First-principles data

Task: estimate the DFT (r2SCAN) result for an In atom (bonded to 5 O and 1 H; to 6 O without the defect; 2.06 Å from the defect) at an O vacancy holding one H (charge +1; as H on metal; the missing O was bonded to 3 In and 1 Ga; nearest metals Ga at 1.7 Å, In at 2.3 Å, In at 2.6 Å, In at 2.7 Å and In at 3.3 Å) in amorphous In-Ga-Zn oxide (In:Ga:Zn = 3:1:1) (remark: such values missed their lab check, which had only other elements; a learned potential made the glass).
Answer: QCC C_Q for In-115 -142 MHz and ηQ 0.60

Task: estimate the r2SCAN with semicore states result for an In atom (bonded to 6 O at 2.07 to 2.31 Å) in amorphous InGaZnO4 of low density (4.75 g/cm³) (defect-free, quenched sample 5) (remark: such values missed their lab check, which had only other elements; a learned potential made the glass).
Answer: QCC C_Q for In-115 231 MHz

Task: estimate the LAK on r2SCAN geometries result for an In atom (with a share of the trapped electrons; neighbours O at 2.12, 2.16, 2.17, 2.20 and 2.47 Å; nearest metal Ga at 2.77 Å; 3.69 Å from the defect) at an O vacancy holding one H (charge -1; as H on metal; the missing O was bonded to 3 In and 1 Ga; nearest metals In at 2.1 Å, Ga at 2.2 Å, In at 2.5 Å, In at 2.7 Å and In at 3.7 Å) in amorphous ternary oxide containing indium and gallium in a mole ratio of 3 to 1 (remark: such values missed their lab check, which had only other elements; a learned potential made the glass; it may ionize in a larger cell; metals trap two of the electrons, and in HSE06 such forms are almost never as stable as charge +1).
Answer: QCC C_Q for In-115 182 MHz and ηQ 0.62

Task: estimate the HSE06 on r2SCAN geometries result for an In atom (bonded to 5 O; 3.80 Å from the defect) at interstitial H (charge +1; as a hydroxyl; nearest metals In at 2.6 Å, In at 2.8 Å, Ga at 2.8 Å, In at 2.9 Å and Ga at 3.1 Å) in amorphous In-Ga-Zn oxide (In:Ga:Zn = 2:1:1) (remark: such values missed their lab check, which had only other elements; a learned potential made the glass).
Answer: QCC C_Q for In-115 297 MHz

Q: What does HSE06 on r2SCAN geometries give for an In atom (bonded to 5 O and 1 H; to 5 O without the defect; 1.87 Å from the defect) at interstitial H (charge -1; as H on metal; nearest metals Zn at 1.8 Å, In at 1.9 Å, Zn at 3.0 Å, Zn at 3.1 Å and In at 3.2 Å) in amorphous InGaZnO_x (In/Ga/Zn molar ratio 4/2/3) (remark: such values missed their lab check, which had only other elements; a learned potential made the glass; usually not the lowest form at this charge)?
A: The QCC C_Q for In-115 is 120 MHz.

Task: estimate the HSE06 on r2SCAN geometries result for an In atom (bonded to 5 O at 2.10 to 2.19 Å) in amorphous In-Ga-Zn oxide (In:Ga:Zn = 3:2:1) (defect-free, quenched sample 2) (remark: such values missed their lab check, which had only other elements; a learned potential made the glass).
Answer: QCC C_Q for In-115 -190 MHz

Task: estimate the DFT (r2SCAN) result for an In atom (bonded to 4 O and 1 H; to 5 O without the defect; 1.93 Å from the defect) at an O vacancy holding one H (charge +1; as H on metal; the missing O was bonded to 4 In; nearest metals In at 1.9 Å, In at 2.2 Å, In at 2.5 Å, Zn at 2.9 Å and In at 2.9 Å) in amorphous ternary oxide containing indium and zinc in a mole ratio of 1 to 2 (remark: such values missed their lab check, which had only other elements; a learned potential made the glass).
Answer: QCC C_Q for In-115 280 MHz and ηQ 0.74

Q: What does DFT (r2SCAN) give for an In atom (bonded to 6 O; to 5 O without the defect; 2.76 Å from the defect) at interstitial H (charge -1; as a hydroxyl; nearest metals In at 2.5 Å, In at 2.6 Å, In at 2.8 Å, In at 2.8 Å and Zn at 3.4 Å) in amorphous InGaZnO_x (In/Ga/Zn molar ratio 10/1/1) (remark: such values missed their lab check, which had only other elements; a learned potential made the glass; it may ionize in a larger cell; metals trap two of the electrons, and in HSE06 such forms are almost never as stable as charge +1; the sign means little, as η is near 1)?
A: The QCC C_Q for In-115 is 152 MHz and the ηQ is 0.96.

Task: estimate the DFT (r2SCAN) result for an In atom (bonded to 6 O at 2.03 to 2.31 Å) in amorphous In-Ga oxide (In:Ga = 1:1) (defect-free, quenched sample 3) (remark: such values missed their lab check, which had only other elements; a learned potential made the glass).
Answer: QCC C_Q for In-115 -235 MHz and ηQ 0.39

Q: What does LAK on r2SCAN geometries give for an In atom (bonded to 5 O and 1 H; to 6 O without the defect; 1.94 Å from the defect) at an O vacancy holding one H (charge +1; as H on metal; the missing O was bonded to 3 In and 1 Ga; nearest metals In at 2.1 Å, Ga at 2.1 Å, In at 2.4 Å, In at 2.6 Å and In at 3.3 Å) in amorphous In-Ga oxide (In:Ga = 2:1) (remark: such values missed their lab check, which had only other elements; a learned potential made the glass)?
A: The QCC C_Q for In-115 is -229 MHz.

Q: What does LAK on r2SCAN geometries give for an In atom (neighbours O at 2.05, 2.07, 2.09 and 2.11 Å; H at 1.93 Å; nearest metal Zn at 3.11 Å; 1.93 Å from the defect) at interstitial H (charge -1; as H on metal; nearest metals In at 1.9 Å, In at 2.3 Å, Zn at 2.6 Å, Zn at 2.9 Å and In at 3.2 Å) in amorphous ternary oxide containing indium and zinc in a mole ratio of 5 to 1 (remark: such values missed their lab check, which had only other elements; a learned potential made the glass; usually not the lowest form at this charge)?
A: The QCC C_Q for In-115 is 211 MHz and the ηQ is 0.36.

Task: estimate the DFT (r2SCAN) result for an In atom (bonded to 6 O; to 5 O without the defect; 3.84 Å from the defect) at interstitial H (charge +1; as a hydroxyl; nearest metals Zn at 2.4 Å, Zn at 2.6 Å, In at 2.7 Å, In at 2.7 Å and In at 2.8 Å) in amorphous InGaZnO_x (In/Ga/Zn molar ratio 2/2/1) (remark: such values missed their lab check, which had only other elements; a learned potential made the glass).
Answer: QCC C_Q for In-115 -270 MHz and ηQ 0.79

Task: estimate the DFT (r2SCAN) result for an In atom (bonded to 5 O; 3.99 Å from the defect) at an O vacancy holding one H (charge -1; as H on metal; the missing O was bonded to 3 In and 1 Zn; nearest metals Zn at 1.8 Å, In at 1.8 Å, In at 2.2 Å, Zn at 2.9 Å and In at 3.2 Å) in amorphous ternary oxide containing indium and zinc in a mole ratio of 2 to 1 (remark: such values missed their lab check, which had only other elements; a learned potential made the glass; it may ionize in a larger cell; metals trap two of the electrons, and in HSE06 such forms are almost never as stable as charge +1).
Answer: QCC C_Q for In-115 -148 MHz and ηQ 0.16

Task: estimate the DFT (r2SCAN) result for an In atom (bonded to 5 O at 2.08 to 2.21 Å) (the 3rd highest in coupling of 3 such) in In₂O₃ in the amorphous phase (defect-free, melt-quenched sample 1) (remark: such values missed their lab check, which had only other elements; a learned potential made the glass).
Answer: QCC C_Q for In-115 -189 MHz and ηQ 0.62

Q: What does HSE06 on r2SCAN geometries give for an In atom (bonded to 5 O and 1 H; to 6 O without the defect; 2.02 Å from the defect) at an O vacancy holding one H (charge +1; as H on metal; the missing O was bonded to 3 In; nearest metals In at 2.0 Å, In at 2.0 Å, In at 2.2 Å, Ga at 3.5 Å and Zn at 3.7 Å) in amorphous InGaZnO_x (In/Ga/Zn molar ratio 3/1/2) (remark: such values missed their lab check, which had only other elements; a learned potential made the glass; the sign means little, as η is near 1)?
A: The QCC C_Q for In-115 is 122 MHz.

Task: estimate the LAK on r2SCAN geometries result for an In atom (bonded to 6 O; 2.81 Å from the defect) at interstitial H (charge +1; as a hydroxyl; nearest metals Zn at 2.1 Å, Zn at 2.4 Å, In at 2.6 Å, In at 2.7 Å and Zn at 2.7 Å) in amorphous In-Zn oxide (In:Zn = 1:3) (remark: such values missed their lab check, which had only other elements; a learned potential made the glass; includes a lasting rearrangement of the glass).
Answer: QCC C_Q for In-115 -209 MHz

Task: estimate the DFT (r2SCAN) result for an In atom (neighbours O at 2.02, 2.12, 2.13, 2.17 and 2.23 Å; nearest metal In at 3.22 Å; 2.8 Å from the defect) at interstitial H (charge +1; as a hydroxyl; nearest metals In at 2.6 Å, In at 2.6 Å, In at 2.7 Å, In at 2.8 Å and In at 2.8 Å) in amorphous ternary oxide containing indium and zinc in a mole ratio of 1 to 1 (remark: such values missed their lab check, which had only other elements; a learned potential made the glass; includes a lasting rearrangement of the glass).
Answer: QCC C_Q for In-115 -197 MHz and ηQ 0.21

Task: estimate the LAK on r2SCAN geometries result for an In atom (bonded to 4 O; to 6 O without the defect; 2.52 Å from the defect) at an O vacancy holding one H (charge +1; as H on metal; the missing O was bonded to 3 In and 1 Ga; nearest metals In at 1.9 Å, In at 2.5 Å, In at 2.6 Å, Ga at 2.7 Å and Zn at 3.0 Å) in amorphous InGaZnO_x (In/Ga/Zn molar ratio 1/2/1) (remark: such values missed their lab check, which had only other elements; a learned potential made the glass; includes a lasting rearrangement of the glass).
Answer: QCC C_Q for In-115 -161 MHz

Task: estimate the r2SCAN with semicore states result for an In atom (bonded to 5 O at 2.06 to 2.29 Å) in amorphous InGaZnO_x (In/Ga/Zn molar ratio 1/1/4) (defect-free, melt-quenched sample 1) (remark: such values missed their lab check, which had only other elements; a learned potential made the glass).
Answer: QCC C_Q for In-115 -231 MHz

Q: What does HSE06 on r2SCAN geometries give for an In atom (bonded to 5 O; 3.59 Å from the defect) at an O vacancy holding two H (charge +2; as one H on metal and a hydroxyl; the missing O was bonded to 1 In and 3 Zn; nearest metals Zn at 1.8 Å, In at 2.0 Å, Zn at 2.4 Å, Zn at 2.4 Å and In at 3.6 Å) in amorphous InGaZnO_x (In/Ga/Zn molar ratio 5/1/6) (remark: such values missed their lab check, which had only other elements; a learned potential made the glass; includes a lasting rearrangement of the glass)?
A: The QCC C_Q for In-115 is -65 MHz.

Q: What does DFT (r2SCAN) give for an In atom (with a share of the trapped electrons; neighbours O at 2.13, 2.19, 2.21 and 2.34 Å; nearest metal Ga at 2.72 Å; 2.93 Å from the defect) at interstitial H (charge -1; as a hydroxyl; nearest metals Zn at 2.4 Å, In at 2.5 Å, In at 2.5 Å, In at 2.6 Å and In at 2.9 Å) in amorphous InGaZnO_x (In/Ga/Zn molar ratio 2/3/1) (remark: such values missed their lab check, which had only other elements; a learned potential made the glass; metals trap two of the electrons, and in HSE06 such forms are almost never as stable as charge +1; includes a lasting rearrangement of the glass)?
A: The QCC C_Q for In-115 is 231 MHz and the ηQ is 0.50.